First-principles data

Calculations on ordered Sr0.25Ca0.75Ge (Cm, no. 8) with OFR2 yield a density of states N(E) averaged over approximately EF ± 0.2 eV of 0.386 states/eV per atom.
Calculations on Ni2Nb (P6/mmm, no. 191) with AM05 yield a mean atomic volume of 12.6 A^3/atom.
Calculations on CuW2 (P-3m1, no. 164) with HSE06 yield a density of states N(E) averaged over approximately EF ± 0.2 eV of 0.529 states/eV per atom, an average Fermi velocity of 5.044 10⁵ m/s, a GH of 87.83 GPa, a Hill-averaged Young's modulus of 236.7 GPa, an elastic modulus C11 of 407.4 GPa and an elastic modulus C12 of 197.1 GPa.
Calculations on GaInSc2O6 (P-3m1, no. 164) with DD-r²SCANH yield a calculated electronic band gap of 4.73 eV.
Calculations on Pb4Hg3S6Se (R3m) (at 1 GPa) with r2SCAN yield a mean atomic volume of 30.8 A^3/atom.
With rev-vdW-DF2, we obtain for AlAuHf (P-6m2, no. 187) a mean atomic volume of 18.0 A^3/atom.
With PBEsol, we obtain for Nb5TiN6 (R32, no. 155) an elastic modulus C33 of 806.9 GPa, an elastic modulus C44 of 208.6 GPa, a Poisson's ratio (Voigt–Reuss–Hill average) of 0.236, an aggregate compressional wave velocity VP of 8.753 km/s, a transverse sound velocity vt of the polycrystalline aggregate of 5.144 km/s and a θD^el of 776.3 K.
With r2SCAN, we obtain for BiInCs2IBr5 (P1, no. 1) (remark: doubtful; without LO-TO splitting) an ω_max(Γ) of 146 cm^-1.